Simulation summary

With HISS, we obtain for a (11-20)-oriented surface of hexagonal PbTe [No. 194] (film 9.0 angstroms in thickness) an ionization potential of 4.97 eV. Measurements on PbTe (Fm-3m) find an ionisation energy of 5 eV (photoemission threshold). Calculations on a (100)-oriented surface of tetragonal MgCu<sub>2</sub>SiSe<sub>4</sub> [No. 121] (film 5.7 angstroms in thickness) with DFT-HSE06 (remark: doubtful: the cells may differ in a second way, such as a distortion that only some of them made, so their differences needn't come from the stated change) yield an ionization potential of 6.18 eV. With DFT-HSE06, we obtain for a (11-20)-oriented surface of rhombohedral ordered Cs<sub>0.2</sub>Rb<sub>0.8</sub>I [No. 166] (film 10.4 angstroms in thickness) an ionization potential of 5.92 eV. Calculations on the (010) surface of KHO [P21/c] (7.9 Å film) with HSEsol yield an ionization potential of 5.06 eV.